formula & symmetry & theory & calculated Eg [eV] & expt. \\
\hline
Ba2SrLaRu2Nb2O12 & P42/nnm & r2SCAN & 0.00 & - \\
CaSb2O4 & P42/mbc & HSE06 & 3.62 & - \\
tetragonal zinc tantalate & P4₂/mnm, #136 & QSGW & 5.92 & ZnTa2O6 (Pbcn): band gap = 4.36 eV \\
tetragonal CdTe₂Zn & P4̄m2, #115 & r2SCAN+rVV10 & 1.38 & - \\
triclinic GdGe₃₉SbSe₃₁Te₈ & P1, #1 & r2SCAN & 0.98 & - \\
rhombohedral AsB₂PS₆ & R3, #146 & HSE06 & 3.20 & - \\
orthorhombic gallium trifluoride & Cmcm, #63 & r2SCAN & 6.21 & GaF3 (R-3c): band gap = 9.8 eV \\
Rb2ZnSiH6 & R-3m & HSE06 & 4.30 & - \\
BaY2F8 & C2/m & HSE06 & 9.54 & - \\
(H3O)NO3 & R3 & HSE06 & 5.75 & - \\
(CPSF6)(C2PF6)(C2SF6)14 & P1 & HSE06 & 2.54 & - \\
orthorhombic F₃₂LiPa₄Tl₁₁ & Imm2, #44 & PBE0 & 5.27 & - \\
chalcocyanite (copper sulphate) & - & HSE06 & 3.82 & - \\
tetragonal Ga₂InOs & P4₂nm, #102 & r2SCAN+rVV10 & 0.73 & - \\
orthorhombic MgO₃Sn₂ & Pnma, #62 & HSE06 & 1.63 & - \\
rhombohedral Na₂Pb₂Se₂Te & R3̄m, #166 & an optimally tuned hybrid with spin-orbit coupling & 1.24 & - \\